Calculated properties

| formula | symmetry | method | modulus of the lanthanum nuclear quadrupole coupling e²Qq/h [MHz] | highest NQR transition frequency for La [MHz] |
|---|---|---|---|---|
| Sr2La2O5 | Cmce | r2SCAN | 22.5 | 4.83 |